DFT results

the (100) CsPb2F5 surface (I4/mmm) (4.7 Å thick) was studied in PBEsol (remark: doubtful: the cells may differ in a second way, such as a distortion that only some of them made, so their differences needn't come from the stated change), where its calculated direct band gap equals 4.675 eV. Within r²SCAN, the (11-20) surface of InGa3N2As2 (R3m) (9.1 Å film) is found to have a calculated direct band gap of 0.371 eV. Within HSE06, Ga2Al2BAs5 (R3m) is found to have a calculated direct band gap of 0.784 eV. the (110) GaAl2P3 surface (Cmc21) (7.6 Å thick) was studied in LDA, where its calculated direct band gap equals 1.915 eV.